We ran DFT-r2SCAN on Si-site Mn at the coincidence heterointerface of CoSi2(111) (Si termination) with TaN(0001) (WC prototype, Ta termination) (area per solute 0.86 nm², supercell with 7:12 surface cells, rotation angle 10.9°, in-plane strains in TaN of -2.2% and -2.2%) (remark: not checked against measurements; an idealized interface, with no sites tried inside the TaN; the conductor would break within itself first) and found that its E_seg^FS, substitutional solute from bulk CoSi2 to the CoSi2 fracture surface (negative = bound) is -0.72 eV. We ran DFT-r2SCAN on Cu substituting for Co at the coincidence interface of Si-terminated CoSi2(111) with bcc Ta(110) (one impurity atom per 1.22 nm², near-coincidence match of 5:8 surface cells, in-plane rotation 24.7°, misfit accommodated by straining the tantalum 0.5% and -1.5%) (remark: not checked against measurements; an idealized interface, with no sites tried inside the Ta; the conductor would break within itself first) and found that its E_seg^FS, substitutional solute from bulk CoSi2 to the CoSi2 fracture surface (negative = bound) is -0.58 eV.